{"compound": "amorphous InGaZnO4", "system": "Zn atom (neighbours O at 1.84, 1.87 and 1.96 Å; nearest metal Ga at 3.05 Å; 2.42 Å from the defect) at an O vacancy (charge +2; the missing O was bonded to 2 In and 1 Zn; nearest metals In at 1.9 Å, In at 2.3 Å, Zn at 2.4 Å, Ga at 3.4 Å and Ga at 3.5 Å)", "method": "r²SCAN ΔSCF", "remark": "not checked against measurements; a learned potential made the glass; includes a lasting rearrangement of the glass; without the cell's charged background, about 0.2 eV higher per unit of positive charge", "Zn 2p binding energy relative to the average for zinc in the defect-free film [eV]": 0.78}